Compound & Case & Theory & Remark & ¹⁷O NMR quadrupolar coupling parameter C_Q [MHz] & Quadrupolar asymmetry \\
\hline
low-density non-crystalline InGaZnO4 (mass density 5.53 g/cm³) & O atom (bonded to 2 In and 1 Ga; 2.83 Å from the defect) at an O vacancy holding one H (charge -1; as H on metal; the missing O was bonded to 3 In and 1 Ga; nearest metals Ga at 1.9 Å, In at 2.6 Å, In at 2.7 Å, In at 3.1 Å and Ga at 3.2 Å) & r2SCAN & such values missed their lab check; a learned potential made the glass; metals trap two of the electrons, and in HSE06 such forms are almost never as stable as charge +1; includes a lasting rearrangement of the glass & 6.45 & 0.20 \\